trigonal HgTe [P-3m1], (10-12) surface / r²SCAN+rVV10 / γ_surf: 0.13 J/m²
rhombohedral Co5AlSi2 [R-3m], (01-15) surface / r2SCAN / γ_surf: 2.27 J/m²
Ce6Fe2Ga [C2/m], (31-1) surface / r2SCAN / γ_surf: 0.98 J/m²
rock-salt CrTe, (110) surface / r2SCAN / γ_surf: 0.54 J/m²
orthorhombic FeNi2 [Cmcm], (001) surface / r2SCAN / γ_surf: 2.14 J/m²
cubic HfZn [Pm-3m], (100) surface / r2SCAN / γ_surf: 2.10 J/m²
CuNiGeO4 [Imma], (101) surface / r²SCAN+U / γ_surf: 1.48 J/m²
hexagonal Co2GaGe [P-6m2], (10-11) surface / r2SCAN / γ_surf: 1.20 J/m²
monoclinic MgAl2Se4 [Pm], (010) surface / r²SCAN+rVV10 / γ_surf: 0.67 J/m²
TcMnOs6 [P-6m2], (30-31) surface / r2SCAN / γ_surf: 3.42 J/m²
cubic CdPo [F-43m], (100) surface / r2SCAN / γ_surf: 0.25 J/m²
triclinic C5H4 [P1], (010) surface / r²SCAN+rVV10 / γ_surf: 0.13 J/m²
cubic YPtAuCd [F-43m], (331) surface / r²SCAN+rVV10 / γ_surf: 1.33 J/m²
cubic RaZrO3 [Pm-3m], (100) surface / r2SCAN / γ_surf: 1.13 J/m²
Pb3SnTe4 [P4/mmm], (110) surface / r²SCAN+rVV10 / γ_surf: 0.31 J/m²
rhombohedral Hf2Ni9Ge [R3m], (01-12) surface, spin polarisation off / r2SCAN / γ_surf: 2.22 J/m²